Crystal, Space group, observed, Theory, Result
antiperovskite Ca₃GeN, -, -, GGA-PBE, D_calc 3.07 g/cc; formation energy with respect to competing phases -17 meV atom⁻¹; cohesive energy 3.68 eV per atom
orthorhombic RuOCl₂, Immm, -, r2SCAN+rVV10, D_calc 4.30 g/cc; formation energy with respect to competing phases -32 meV atom⁻¹; cohesive energy 4.03 eV per atom
orthorhombic KAs, P2₁2₁2₁, -, GGA-PBE, D_calc 2.90 g/cc; formation energy with respect to competing phases -23 meV atom⁻¹; cohesive energy 2.38 eV per atom
Na3FeOCl4, P21/m, -, r2SCAN+U, D_calc 2.33 g/cc; formation energy with respect to competing phases 64 meV atom⁻¹
tetragonal Rh₄GdB₄, P4₂/nmc, -, r²SCAN, D_calc 9.66 g/cc; formation energy with respect to competing phases 26 meV atom⁻¹; cohesive energy 6.23 eV per atom; N(E_F) 0.47 per eV per atom
NiMnSe2, R3m, -, r²SCAN, D_calc 5.15 g/cc; cohesive energy 3.78 eV per atom; N(E_F) 0.462 per eV per atom
vacancy-ordered double perovskite PtRb₂Br₆, Fm3̄m, -, GGA-PBE, D_calc 4.51 g/cc; formation energy with respect to competing phases -100 meV atom⁻¹; cohesive energy 2.74 eV per atom
triclinic VPdF₆, P1̄, -, r2SCAN+U, D_calc 4.37 g/cc
tetragonal TiZrSr₂O₆, I4/m, -, r²SCAN, D_calc 5.28 g/cc; formation energy with respect to competing phases 14 meV atom⁻¹; cohesive energy 6.61 eV per atom
tetragonal PdTl₂Cl₄F₂, I4/mmm, -, r2SCAN+rVV10, D_calc 5.63 g/cc; formation energy with respect to competing phases 70 meV atom⁻¹; cohesive energy 3.02 eV per atom
orthorhombic Mn₃Co₂O₈, Pmn2₁, density = 5.13 g/cm³ (orthorhombic), r2SCAN+U, D_calc 5.18 g/cc; formation energy with respect to competing phases -9 meV atom⁻¹
NaBiCd2F8, I4/mmm, -, r²SCAN, D_calc 6.23 g/cc; formation energy with respect to competing phases -3 meV atom⁻¹; cohesive energy 3.67 eV per atom